DFT results

DFT-PBEsol run on supported Co4 cluster on SiO2(101) in the α-cristobalite phase (NH2 density 4.9 nm⁻²), lowest-energy geometry found, no chemical reaction with the support (remark: the same calculation in r2SCAN+rVV10 missed its lab check; may include a change of the surface itself; rests on an intact structure that is metastable against reacting with the surface; the surface is metastable, as it has a lower form; the flat form isn't level) finished: island binding energy per atom with respect to well-separated adatoms (> 0 if bound) = 0.85 eV, energy to remove one atom from the cluster as an isolated adatom = 1.76 eV, formation energy per metal atom (reference: bulk metal) = 2.66 eV, binding energy per atom relative to free atoms (positive = bound) = 3.16 eV, energy required to break up into separate 2- and 2-atom clusters on the surface = 2.51 eV
r2SCAN+rVV10 run on Si (001) (2×1 phase, H-capped elsewhere), band of the symmetric Si-H stretch of SiH3 bonded to Ge (one mode per cell) at the reacting site after the step SiH3CH3(g) → SiH3* + CH3* (at the two atoms of one dimer (bare Si and bare Ge)), 2.4 nm² per periodic cell (remark: the product may have lower forms) finished: harmonic wavenumber = 2198 1/cm, anharmonic wavenumber estimated from a Morse potential = 2121 1/cm, harmonic frequency with H replaced by D = 1564 1/cm
r2SCAN-D4/SMD//B3LYP-D4 run on aqueous cleavage of the Si-N bond of Si(SiH3)(NH2)2-NHSiH3 (a cluster model of silicon-rich nitride) by HF with H3O⁺, 3 extra explicit H2O, [preassociated etchant] = 1 M, associative mechanism (remark: this method missed its lab check; the change with temperature is unreliable; probably overstates the barrier, as another protonated group would leave first; ωB97M-V's Si-N barriers are far below those from measured etch rates) finished: log10 k (Eyring, per bond, k in s⁻¹, 80 °C, 1 M preassociated etchant) = 7.4
harmonic transition-state theory on optB88-vdW//rev-vdW-DF2 run on elementary step CH3OH* → CH3O* + H* on EtCp-covered Rh(111) (1.9 EtCp nm⁻²), slab cell with a surface area of 1.57 nm² (remark: the same calculation in rev-vdW-DF2 missed its lab check on clean surfaces' barriers; any barrier to entering the layer is left out) finished: log10 of the reactive sticking probability at 300 °C, assuming no blocking by the layer = -3.3
DFT-HSE06 run on O interstitial near the Al2SiO5/GaN(0001) interface, 0.4 Å into the amorphous Al2SiO5 from interface 2, the N face, (000-1), of GaN against Al2SiO5, bonded to 1 H + 1 N at charge 0, bonded to 2 Al at charge -2 (remark: one site in one model; includes a wider rearrangement of the stack; the defect moves or rebonds away from this site; this method missed its lab check) finished: effective correlation energy U_eff at charge state -1 = -0.29 eV
DFT-r2SCAN run on amorphous multicomponent oxide with In, Ga and Zn cations in a mole ratio of 3:2:1, Ga atom (neighbours O at 1.84, 1.87, 1.87 and 1.92 Å; nearest metal In at 3.17 Å; 2.46 Å from the defect) at interstitial H (charge +1; as a hydroxyl; nearest metals Zn at 2.4 Å, Ga at 2.5 Å, Zn at 2.5 Å, In at 2.9 Å and In at 3.1 Å) (remark: such values missed their lab check; a learned potential made the glass) finished: NQCC C_Q for Ga-71 = 14.8 MHz, quadrupolar asymmetry = 0.48
LAK on r2SCAN geometries run on amorphous InGaO_x (In/Ga = 1/5), O atom (bonded to 1 In and 2 Ga at 1.85 to 2.08 Å), undefected host, quenched structure no. 3 (remark: such values missed their lab check; a learned potential made the glass) finished: ¹⁷O quadrupole coupling C_Q (eQV_zz/h) = 5.15 MHz
r2SCAN+rVV10 run on bare Ge(111), with adatoms and rest atoms (2×2), etch step Cl2(g) → 2 Cl (each on 1 Ge) (Cl2 breaking its Cl-Cl bond), A_cell = 1.66 nm² finished: dipole change Δμ per cell along the outward surface normal (adsorbed-product state minus starting surface) = -0.42 e Å
r2SCAN+rVV10 run on a shorted capacitor of wurtzite Al0.67Sc0.33N (0001) between Ti-ended TiN(111) electrodes, 8 cation planes thick, ordered alloy with zigzag chains of the rarer cation, rock-salt TiN strained to fit the film, abrupt single-domain model, with Al in place of all the outermost cations at its top interface, polarized away from the top interface (remark: not checked against measurements) finished: mean bulk cation–anion polar displacement along the out-of-plane direction = 0.50 Å
DFT-HSE06 run on HfZrO4 (Pc), C on the O site neighboring W on the Hf site, polar orthorhombic phase, Hf and Zr in alternate (001) planes, charge -1, spin 1/2, on the O site with 1 Hf and 2 Zr at a mean 2.11 Å, about C1 symmetry, nucleus: C with 1 W at 1.79 Å and 2 Zr at 2.15 to 2.22 Å, part of the defect, 1.79 Å from the atom with the most spin finished: isotropic HFCC for ¹³C = -13.7 MHz, dipolar ¹³C hyperfine coupling constant T (A∥ = a_iso + 2T) = 4.77 MHz, Voronoi spin population of the atom = -0.068 electrons, atomic s spin population ρs (PAW sphere) = -0.003 electrons, p contribution to the site's PAW-sphere spin magnetisation = -0.049 electrons
DFT-r2SCAN run on amorphous GaZnO_x (Ga/Zn = 2/1), O atom (bonded to 3 Ga and 1 Zn; 3.36 Å from the defect) at interstitial H (charge -1; as H on metal; nearest metals Ga at 1.6 Å, Zn at 1.8 Å, Ga at 3.0 Å, Ga at 3.1 Å and Ga at 3.2 Å) (remark: such values missed their lab check; a learned potential made the glass; usually not the lowest form at this charge; includes a lasting rearrangement of the glass) finished: ¹⁷O quadrupole coupling C_Q (eQV_zz/h) = -3.21 MHz, quadrupolar asymmetry = 0.77
PBEsol on HSE06 geometries run on theta-Al2O3, N on the O site neighboring an O-site vacancy, charge 0, spin 1/2, on the O site with 3 Al at a mean 1.83 Å and the O site with 4 Al at a mean 1.93 Å, about Cs symmetry, nucleus: Al with 3 O at 1.75 to 1.78 Å, with the most spin (remark: this charge is never the stable one) finished: aluminum-27 nuclear quadrupole coupling eQV_zz/h = 7.46 MHz, Voronoi spin population of the atom = 0.448 electrons
rev-vdW-DF2 run on solid Cu(C11H19O2)(C8H18Si2) (C11H19O2 has SMILES CC(C)CC(=O)C=C([O-])C(C)(C)C, C8H18Si2 has SMILES C[Si](C)(C)C#C[Si](C)(C)C), crystalline molecular solid, P21/c symmetry, primitive-cell Z = 4 (remark: this method missed its lab check on differences between like compounds; melting and decomposition are ignored; this method overstates metal-organics' vapor pressures, on average over tenfold; a very soft mode may overstate the entropy and pressure; this functional's sublimation energies depend on the pseudopotentials) finished: log10 of the 75 °C saturation vapor pressure in Pa = -0.5
HSE06 (partly with r2SCAN force constants) + T-matrix and Boltzmann transport run on wurtzite ZnO (P63mc), B in an interstitial position, charge +3, defect conc. 1E20 cm-3, w/o free-carrier scattering (remark: the same calculation in r2SCAN missed its lab check on dopants that give free carriers; the defect's scattering is probably a little low; rough, as an atom is too loosely held to be harmonic) finished: mode-averaged phonon-defect scattering rate at ν = 1.5 THz = 79 ns⁻¹, mode-averaged phonon-defect scattering rate at ν = 2 THz = 110 ns⁻¹, mode-averaged phonon-defect scattering rate at ν = 3 THz = 140 ns⁻¹, mode-averaged phonon-defect scattering rate at ν = 4 THz = 150 ns⁻¹
HSE06 (partly with r2SCAN force constants) + T-matrix and Boltzmann transport run on 4H-SiC (P63mc), Ga on C's site, 4H polytype, hexagonal (h) C site, neutral, 1 unpaired electron, averaged over directions (remark: the same calculation in r2SCAN missed its lab check; leaves out scattering by the defect's spin or reorientation; rough, as its electronic state depends on the k-points) finished: threshold defect concentration (10% decrease in lattice thermal conductivity κ_lat, 300 K) = 8e+17 per cm³, threshold defect concentration (50% decrease in lattice thermal conductivity κ_lat, 300 K) = 1.8e+19 per cm³
harmonic transition-state theory on RPBE//rev-vdW-DF2 run on conversion of adsorbed HfNI3 and adsorbed hydrogen into adsorbed HfNI2 and adsorbed HI on Hf/N-terminated HfN(100) (remark: freeing the products takes more than this barrier; a much lower path may exist; the path's real top is probably higher; only an estimate, as no saddle converged; a reactant or product has no intact minimum) finished: log₁₀(k1/s⁻¹), forward step, per site with θ = 1 for each adsorbed reactant, T = 200 °C = -14.8, log₁₀(k1/s⁻¹), forward step, per site with θ = 1 for each adsorbed reactant, T = 300 °C = -10.0, log₁₀(k1/s⁻¹), forward step, per site with θ = 1 for each adsorbed reactant, T = 400 °C = -6.6
DFT-PBEsol run on Al3Sc (Pm-3m), randomly placed W atoms on Al sites, c = 5.8/100 per lattice site, or 8% relative to Al sites only finished: theoretical density = 3.97 g/cm^3, volume change relative to the perfect crystal with the same number of lattice sites (uncertainty at least 0.5 percentage points) = 0.1 %
harmonic transition-state theory on rev-vdW-DF2 run on the reaction NH3* + I* → NH2* + HI* on Ni/Si-terminated NiSi(010) (axes b < a < c) (remark: this method missed its lab check on barriers) finished: log₁₀(k1/s⁻¹), forward step, per site with θ = 1 for each adsorbed reactant, T = 200 °C = -1.8, log₁₀(k1/s⁻¹), forward step, per site with θ = 1 for each adsorbed reactant, T = 300 °C = 0.8, log₁₀(k1/s⁻¹), forward step, per site with θ = 1 for each adsorbed reactant, T = 400 °C = 2.7, base-10 logarithm of the per-site reverse rate constant in s⁻¹ at 300 °C and unit coverages = 10.8
DD-PBE0 on HSE06 geometries run on monoclinic HfO2 (P21/c), C on O's site next to interstitial Cu, charge 0, spin 1/2, on the O site with 4 Hf at a mean 2.20 Å, about C1 symmetry, nucleus: Hf with 6 O at 2.04 to 2.25 Å and 1 C at 2.33 Å, 2.33 Å from the atom with the most spin finished: Voronoi spin population of the atom = 0.076 electrons
HISS run on Si dangling bond (backed by two O and one Si) with B in place of the Si near the interface of SiO2 on Si(001) (model 2), within non-crystalline SiO2, 0.9 Å from interface no. 1 (remark: one site in one model; shallow levels aren't counted) finished: charge state of lowest formation energy over the whole Si band gap = 0.00 e
r2SCAN+rVV10 run on bare InP film surface, (110) orientation, reaction H2S → SH* + H* (dissociative adsorption), in-plane supercell area 1.47 nm² (remark: not checked against measurements) finished: energy of adsorption before reaction, with negative values for bound states = -0.89 eV, reaction energy relative to the separated reactants = -1.16 eV
r2SCAN+rVV10//rev-vdW-DF2 run on elementary step CH2C(O)CHC(O)O* + O* → CHC(O)CHC(O)O* + OH* on Pt(111) (remark: not checked against measurements) finished: reaction energy with each species adsorbed separately = 0.33 eV
r2SCAN with HSE06 band edges run on MgAl2O4 spinel, Co in an interstitial position, atoms exchanged with reservoirs of the pure elements (remark: a lower state may be missing; not checked against measurements) finished: E_form (EF at midgap) = 4.71 eV, q minimizing the formation energy E_f(q) at EF = Eg/2 above the VBM = 2 e
ωB97M-V//ωB97X-D3(BJ) run on gas-phase dissociation WO2(NMe2)⁺ → WO2 + NMe2⁺ (rearranged) (remark: not checked against measurements; spin-contaminated) finished: dissociation energy at 0 K = 1.82 eV
harmonic transition-state theory on optB88-vdW//rev-vdW-DF2 run on CH3NC(CH3)NCH2* → CH3NC(CH2)NCH2* + H* on η2-CuAl(001) (Al/Cu-terminated, axis convention b < c < a) (remark: the same calculation in rev-vdW-DF2 missed its lab check on barriers) finished: log10(kf/s⁻¹) at 200 °C = -1.6, log10(kf/s⁻¹) at 300 °C = 0.9, log10(kf/s⁻¹) at 400 °C = 2.7, base-10 logarithm of the per-site reverse rate constant in s⁻¹ at 300 °C and unit coverages = 6.7, log10 of the reaction probability per incident gas molecule at 300 °C = 0.0
RPBE//rev-vdW-DF2 run on the reaction Ir(CH2CHCHCH2)(Cp)* + O* → Ir(CH2CHCCH2)(Cp)* + OH* on Ir(111) precovered with 7.4 O per nm², 1.61 nm² cell (remark: the barrier may be too high, as the path starts above the reactants' lowest state; a lower path, on which other bonds change too, may exist) finished: ΔE‡ from the separately adsorbed reactants = 1.76 eV
LAK on r2SCAN geometries run on amorphous Ga-Zn oxide (Ga:Zn = 1:2), Zn atom (bonded to 4 O; 2.61 Å from the defect) at an O vacancy (charge +2; the missing O was bonded to 1 Ga and 2 Zn; nearest metals Ga at 1.9 Å, Zn at 2.6 Å, Zn at 3.0 Å, Ga at 3.0 Å and Zn at 3.6 Å) (remark: such values missed their lab check; a learned potential made the glass) finished: zinc-67 quadrupolar coupling C_Q = -35.1 MHz
DFT-HSE06 run on cubic Y2O3, Zr on the Y site, Y site with 6 O ligands, mean bond length 2.28 Å, net spin moment 0 μB when the charge is +1 and 1 μB when it is 0, metastable geometry at charge +1 finished: donor level (0/+1) above Ev = 5.07 eV, donor level (0/+1) below Ec = 0.58 eV
LDA on r2SCAN+rVV10 geometries run on Fe_Ti–V_O defect complex at the 180° (100) domain wall in tetragonal BaTiO3, a and b lattice-matched to SrTiO3, defect complex of charge +1 at fractional coordinates (0.5, 0.5, 0.5) and (0.5, 0.5, 0) of the nonpolar parent phase, one per 65 Å² of wall, flat-wall motion imposed (remark: not checked against measurements; one structure has almost no gap; the spin state differs between the structures; the defect partly reverses its neighbours; uncorrected for its images' field, which can attract the wall; may not be converged with the cell's length) finished: barrier to the wall stepping through the defect in the more favorable direction = 0.151 eV
DFT-r2SCAN run on wurtzite AlN (P63mc), vanadium (V, which isn't a vacancy) on Al's site, net spin 2 μB at charge 0 and 3 μB at charge -1 (remark: such barriers missed their lab check, and real ones can be far lower) finished: electron capture barrier Eb (classical, CCD, initial charge state q = 0) = 0.00 eV, Marcus barrier for electron capture in charge state 0 = 0.00 eV
optB86b-vdW run on bilayer of GaSe-type GaInS2 (S-Ga-In-S from the bottom) on GaSe-type GaInS2 (S-In-Ga-S from the bottom) in AbbA AccA stacking, site order: bottom to top, uppercase = anion (remark: not checked against measurements) finished: relative energy with respect to AbbA BaaB stacking = 75.38 meV per unit cell, interlayer gap Δz between the interfacial atomic planes = 3.734 Å
r2SCAN ΔSCF on r2SCAN+rVV10 geometries run on clean Cu(111), W atom (bonded to 4 N) of intact adsorbed W(NtBu)2(NMe2)2, adsorbate coverage of 0.67 per nm² (remark: not checked against measurements; less sure for a transition metal in a compound) finished: core-level W 4f7/2 binding-energy shift (relative to W bonded to 4 N in gaseous W(NtBu)2(NMe2)2, after adding the adsorbate-free surface's work function) = -0.13 eV, initial-state part of the W 4f7/2 shift (relative to W bonded to 4 N in gaseous W(NtBu)2(NMe2)2, after adding the adsorbate-free surface's work function) = 2.07 eV, final-state (screening) part of the W 4f7/2 shift (relative to W bonded to 4 N in gaseous W(NtBu)2(NMe2)2, after adding the adsorbate-free surface's work function) = -2.20 eV